Calculated properties

- a-In-Ga-O (cation ratio In:Ga = 1:5), O atom (bonded to 3 Ga; 3.85 Å from the defect) at an O vacancy (charge 0; the missing O was bonded to 3 Ga; nearest metals Ga at 1.5 Å, Ga at 2.0 Å, Ga at 2.1 Å, In at 3.5 Å and Ga at 3.7 Å): DFT (r2SCAN) (remark: such values missed their lab check; a learned potential made the glass) ¹⁷O C_Q 5.87 MHz, quadrupole asymmetry parameter η 0.20
- gas-phase protolysis Pt(CH3)Cp(OH)2 + H2O → PtCp(OH)3 + CH4: PBE0-D3(BJ)//ωB97X-D3(BJ) (remark: the same calculation in ωB97M-V missed its lab check on activation energies) activation enthalpy at 298 K relative to the separated reactants on the singlet surface 183.8 kJ/mol
- ruthenium (Ru) (#194), suspended (112̄0)-oriented film, 0.68 nm in thickness,, 5 atomic layers, with 5 Cl atoms/nm² adsorbed in an ordered layer on the top face: RPBE on rescaled r²SCAN geometries (remark: this method missed its lab check on elements' work functions) electron work function W, mean of the top and bottom sides 4.75 eV
- the aqueous cleavage of the Si-H bond of Si(OH)-H on an edge of a ten-atom cage cut from silicon and capped with H, as on a (100) face (a cluster model of silicon) by OH⁻ with N(CH3)4⁺, 3 further explicit waters, etchant at 1 mol/L, its parts already together, associative path: ωB97M-V/SMD//B3LYP-D4 (remark: this method missed its lab check) free energy of the pre-reaction complex with respect to the isolated reactants at 25 °C -23.4 kJ/mol, first transition-state free energy referenced to the reactants at infinite separation (silicon–oxygen bond formation, 25 °C) 23.0 kJ/mol, free energy of the adduct intermediate relative to the isolated reactants at 25 °C -6.0 kJ/mol, Gibbs energy change from the separated reactants to transition state 2 (Si–H bond scission accompanied by hydrogen transfer) at 25 °C 25.0 kJ/mol, Gibbs free energy of the product complex relative to the separated reactants at 25 °C -99.0 kJ/mol
- h-boron nitride (#194), N on the B site (N_B), at the measured lattice, charge +1, spin 1/2, about D3h symmetry, nucleus: B with 3 N at 1.44 to 1.46 Å, 4.35 Å from the atom with the most spin, mean of 3 alike: hybrid DFT (HSE06) (remark: in a test radical the isotropic part was over 25% off the all-electron value) smallest-magnitude principal value of the ¹¹B hyperfine tensor -0.37 MHz, principal ¹¹B hyperfine coupling constant with the second-largest absolute value -1.21 MHz, ¹¹B principal hyperfine component Azz (largest in magnitude) -1.49 MHz, core polarisation term of the ¹¹B isotropic HFCC -0.02 MHz
- H₃O⁺-mediated Si–C bond hydrolysis in Si(OH)₃–CH₃ (low-k SiCOH cluster model) in aqueous solution, 4 further explicit waters, etchant at 1 mol/L, dissociative path: PBE0-D3(BJ)/SMD//B3LYP-D4 (remark: this method missed its lab check; no saddle was found, so a constrained structure stands in for it; probably too high, as the hydronium must stay beside the bond) G(TS3) − G(separated reactants) at 25 °C for forming the Si–O bond with 2 H transfers 142.1 kJ/mol
- Si(110), with one H on each top Si atom, etch step H2O2(g) → H2O (near the surface, with no covalent bond to it) + O (on the site's own Si and its neighbour H), with the surface's Si-H parted (the first reaction of H2O2 near the Si-Si back bond of (*Si)(*SiH)2SiH), 1.25 nm² cell: transition-state theory on rev-vdW-DF2//r²SCAN+rVV10 (remark: r2SCAN+rVV10 missed its lab check on barriers; another bond may react more easily) log base 10 of the number of barrier crossings per second per open site from the gas at 25 °C and 1 Torr -3.7, log base 10 of the number of barrier crossings per second per open site from the gas at 250 °C and 1 Torr -0.8, log base 10 of the number of barrier crossings per second per open site from the gas at 600 °C and 1 Torr 1.0, log10 k (k in s⁻¹, reaction from the adsorbed state, 25 °C) 2.6, log10 k (k in s⁻¹, reaction from the adsorbed state, 250 °C) 6.5
- gaseous FeOCl2, name: dichlorooxoiron: binary-encounter-Bethe (BEB) theory on G0W0 levels//ωB97X-D3(BJ) (remark: not checked against measurements) total electron-impact ionization cross section at 12 eV 0.0326 Å², total electron-impact ionization cross section at 15 eV 1.20 Å², total electron-impact ionization cross section at 20 eV 3.69 Å², total electron-impact ionization cross section at 30 eV 7.11 Å², total electron-impact ionization cross section at 50 eV 10.2 Å², total electron-impact ionization cross section at 70 eV 11.0 Å²
- bare tetragonal SrTiO3(001), SrO-ended, ordered monolayer of the sulfonic acid C6H6O3S (R-SO3H → RSO3* + H*, R = phenyl, H* on a surface anion): BEEF-vdW on rev-vdW-DF2 geometries (remark: not checked against measurements; a small difference, which magnifies errors; at one density or more, includes a rearrangement of the surface) reaction energy ΔEr per molecule inserted into the monolayer (from 3.30 to 4.95 molecules/nm², negative if downhill) -0.7 eV
- 4H-silicon carbide, Mo substituting for Si (Mo_Si), 4H polytype, charge 0, spin 1, on the quasi-cubic site of Si, about C3v symmetry, nucleus: Si with 4 C at 1.86 to 1.89 Å, 3.12 Å from the atom with the most spin, mean of 9 alike: r²SCAN on HSE06 geometries atomic spin population (Voronoi partitioning) 0.019 electrons
- an O vacancy with added H near the interface of amorphous HfO2 on amorphous SiO2, 2.7 Å into the amorphous HfO2 from interface 1: HISS (remark: one site in one model; includes a wider rearrangement of the stack; a lower structure may be missing; the passivant doesn't stay bonded at the defect; a nearby site is lower; a lower state of another sort isn't counted; not checked against measurements) passivation reaction energy referenced to H₂ molecules, with the Fermi level at mid-gap of amorphous HfO₂ (negative = exothermic) -0.07 eV
- threefold-coordinated Ge atom with one dangling bond and three Ge neighbours, near the interface between HfO₂ and Ge(001), 0.6 Å into the Ge from interface 1, the upper (001) face of Ge against HfO2, total charge 0, reaction: Ge-H → bare Ge + H in a nearby bond: hybrid DFT (HSE06) (remark: one path at one site in one model; a route with other bond changes is lower; the bonds that change differ from those named; not checked against measurements) activation energy of the forward reaction 1.95 eV, energy of the transition state relative to the final state 0.75 eV
- interstitial H near the interface of Al2SiO5 on GaN(0001), 1.8 Å into the GaN from interface 1, the Ga face, (0001), of GaN against Al2SiO5, bonded to 1 N at charge +1, bonded to 1 Ga at charge -1: DFT (r2SCAN) (remark: one site in one model; shallow levels aren't counted; its depth differs with its charge) equilibrium trap charge state with the Fermi level at Ev of GaN 1 e, thermodynamically stable charge state at EF = E_CBM in GaN -1 e
- elementary step SiH₃CH₃* → CH₃* + SiH₃* over the Si termination of NiSi₂(111) in the presence of preadsorbed nickel (15.6 atoms/nm²), 1.15 nm² cell: optB88-vdW//rev-vdW-DF2 (remark: the same calculation in rev-vdW-DF2 missed its lab check on clean surfaces' barriers) transition-state energy relative to the adsorbed reactant 0.85 eV, reverse reaction barrier with respect to separately adsorbed products 0.53 eV, saddle-point energy with respect to the gaseous reactant -0.54 eV
- a-Al₂O₃/a-InGaZnO₄ stack, In on Al's site (charge 0; 1.4 Å into the amorphous Al2O3 from the interface; nearest its centre are In at 0.0 Å, O at 2.0 Å and O at 2.0 Å) in a stack: PBEsol on HSE06 geometries (remark: atoms' shifts narrowly missed their lab check; one small model of the interface; includes a wider rearrangement of the stack; atoms move off their sites) defect-induced initial-state O 1s binding-energy shift averaged over 2 atoms 2.0 Å from the defect center 0.12 eV, change in initial-state O 1s binding energy caused by the defect at one atom 2.1 Å from its centre 0.01 eV, change in initial-state O 1s binding energy caused by the defect at one atom 2.2 Å from its centre 0.02 eV, defect-induced initial-state O 1s binding-energy shift averaged over 2 atoms 2.6 Å from the defect center 0.48 eV, change in initial-state O 1s binding energy caused by the defect at one atom 2.8 Å from its centre 0.48 eV, change in initial-state Al 2p binding energy caused by the defect at one atom 3.0 Å from its centre -0.03 eV
- amorphous In-Ga-Zn oxide (In:Ga:Zn = 2:1:3), In atom (bonded to 5 O; 2.51 Å from the defect) (the higher in shift of 2 such) at interstitial H (charge -1; as H on metal; nearest metals In at 1.9 Å, In at 2.5 Å, In at 2.5 Å, Zn at 2.5 Å and Ga at 2.7 Å): DFT (r2SCAN) (remark: not checked against measurements; a learned potential made the glass; usually not the lowest form at this charge; without the cell's charged background, about 0.2 eV higher per unit of positive charge; with the core hole its sign may differ) In 1s binding energy shift without final-state effects, relative to the In average in the defect-free film 0.05 eV, In 1s BE shift (initial state only, same atom, defective minus pristine) -0.06 eV
- amorphous 3:1:1 indium-gallium-zinc oxide, 21 O atoms (those within 4 Å of the defect) at an O vacancy with one H 4.0 Å away (charge -1; as H on metal; the missing O was bonded to 2 In and 2 Zn; the metals nearest to the vacant site are Ga at 1.6 Å, In at 1.6 Å, Zn at 2.1 Å, Ga at 3.2 Å and Zn at 3.4 Å): DFT (r2SCAN) (remark: not checked against measurements; a learned potential made the glass; it may ionize in a larger cell; metals trap two of the electrons, and in HSE06 such forms are almost never as stable as charge +1; without the cell's charged background, about 0.2 eV higher per unit of positive charge) average initial-state O 1s BE shift vs. the same atoms in the defect-free cell -0.18 eV
- Mo(110)-(2×1) with 0.5 ML of O in threefold hollow sites, Co atom (in C12H10Co2O6; bonded to 4 C and Co, and to 2 Mo of the surface) of reacted dicobalt hexacarbonyl tert-butylacetylene (rearranged), coverage 0.55 per nm²: PBEsol ΔSCF on r²SCAN+rVV10 geometries (remark: its lab check passed, but had no case like this; its calibration, in a metal, may not carry over; other products may be lower; less sure for a transition metal in a compound) Co 2p3/2 core-level binding energy relative to EF (calibrated against one experimental peak) 779.83 eV
- hydrogen interstitial defect in amorphous In-Al-Zn oxide of metal composition In:Al:Zn = 3:1:2, charge +1, as a hydroxyl whose O is bonded to In at 2.23 Å, In at 2.25 Å, In at 2.29 Å, with the next O 2.7 Å from H: DFT (r2SCAN) (remark: a learned potential made the glass; this method's wavenumbers just missed their lab check) O-H stretching mode frequency (harmonic) 3687 1/cm, interatomic distance of the O–H bond 0.970 Å, net atomic charge of H from Bader analysis 0.58 e
- α-cristobalite SiO₂(101) at a surface fluorine coverage of 4.9 nm⁻², Cl atom (bonded to Ta; Cl-Ta 2.23 Å) of intact adsorbed TaCl5, coverage 0.61 per nm²: HSE06 ΔSCF on r²SCAN+rVV10 geometries (remark: not checked against measurements) Cl 2p3/2 binding energy shift with respect to the mean Cl bonded to Ta in the free TaCl₅ molecule (5 atoms) 0.14 eV
- reaction Ni(CH3N(CH3)CH2C(CH3)O)(dmap)* → Ni(dmap)* + CH3N(CH3)CH2C(CH3)O* on Ni/Si-terminated NiSi(010) (axes b < a < c), dmap: 1-dimethylamino-2-propoxide: RPBE//rev-vdW-DF2 (remark: the saddle has no imaginary mode on a rigid slab; the surface itself rearranges; may include a sideways shift of the top layer, which this method favours; an earlier saddle may be higher; the top lies below the separated reactants or products) transition-state energy relative to the adsorbed reactant -0.07 eV
- freestanding HfO₂ membrane with (101) faces and 8 cation layers, derived from the centrosymmetric Pbcn polymorph, indexed on a 4.9 × 5.7 × 5.2 Å cell, with 2 H2O taken up on each face per 41 Å² cell: PBEsol on r²SCAN+rVV10 geometries (remark: not checked against measurements; sensitive to the arrangement of H) unsigned vacuum potential jump ΔV_vac between opposite faces 0.00 eV
- product complex of the gas-phase protolysis Cu(iPr-amd) + H2O2 → Cu(OOH) + HiPr-amd, singlet; HiPr-amd: N,N'-diisopropylacetamidine, iPr-amd: N,N'-diisopropylacetamidinate: PBE0-D3(BJ)//ωB97X-D3(BJ) (remark: not checked against measurements) H_rel (298 K, separated reactants as zero) -161.9 kJ/mol
- gaseous W(CO)4(CNMe), name: tetracarbonyl(methyl isocyanide)tungsten: G0W0@ωB97X-D3(BJ)//ωB97X-D3(BJ) (remark: not checked against measurements) negative of the energy of occupied level 19 relative to vacuum, counted from the highest, degenerate levels grouped 32.9 eV, negative of the energy of occupied level 20 relative to vacuum, counted from the highest, degenerate levels grouped 33.8 eV